Within r2SCAN, (111) cleavage of cubic strontium oxide (space group Fm-3m, #225) (complementary Sr- and O-terminated surfaces, initial interplanar distance 1.49 Å at the cleavage plane) is found to have a decohesion stress at 0.15 Å opening without atomic relaxation of 12.6 GPa, a decohesion stress at 0.3 Å opening without atomic relaxation of 22.9 GPa, a decohesion stress at 0.45 Å opening without atomic relaxation of 30.9 GPa, a decohesion stress at 0.6 Å opening without atomic relaxation of 36.6 GPa, a decohesion stress at 0.8 Å opening without atomic relaxation of 41.0 GPa and a decohesion stress at 0.98 Å opening without atomic relaxation of 42.2 GPa. Within r2SCAN, cleavage along a (111) plane doped with Pb at Rh sites in cubic rhodium (space group Fm-3m, #225) (1 Pb per 4 primitive in-plane unit cells (planar density 4.0 × 10¹⁴ cm⁻²), electrically neutral cell, fracture plane between layers initially 2.19 Å apart) (remark: r2SCAN probably overstates the clean faces' magnetism) is found to have a decohesion stress at 0.25 Å opening without atomic relaxation of 23.4 GPa, a decohesion stress at 0.45 Å opening without atomic relaxation of 27.2 GPa, a decohesion stress at 0.65 Å opening without atomic relaxation of 25.4 GPa, a decohesion stress at 0.9 Å opening without atomic relaxation of 20.8 GPa, a decohesion stress at 1.4 Å opening without atomic relaxation of 11.8 GPa and a decohesion stress at 2.2 Å opening without atomic relaxation of 3.93 GPa. (111) cleavage of cubic gallium phosphide (space group F-43m, #216) (complementary Ga- and P-terminated surfaces, initial interplanar distance 2.36 Å at the cleavage plane) was studied in r2SCAN, where its decohesion stress at 0.15 Å opening without atomic relaxation equals 11.4 GPa, its decohesion stress at 0.3 Å opening without atomic relaxation equals 17.3 GPa, its decohesion stress at 0.45 Å opening without atomic relaxation equals 20.1 GPa, its decohesion stress at 0.6 Å opening without atomic relaxation equals 20.8 GPa, its decohesion stress at 0.8 Å opening without atomic relaxation equals 20.0 GPa and its decohesion stress at 1.05 Å opening without atomic relaxation equals 17.6 GPa. Within r2SCAN, cleavage on the (100) plane of InAs (space group F-43m) (cut between atomic planes 1.53 Å apart, with In outermost on one side and As on the other) is found to have a decohesion stress at 0.15 Å opening without atomic relaxation of 6.46 GPa, a decohesion stress at 0.3 Å opening without atomic relaxation of 11.5 GPa, a decohesion stress at 0.45 Å opening without atomic relaxation of 15.5 GPa, a decohesion stress at 0.6 Å opening without atomic relaxation of 18.1 GPa, a decohesion stress at 0.8 Å opening without atomic relaxation of 19.5 GPa and a decohesion stress at 1.05 Å opening without atomic relaxation of 17.7 GPa.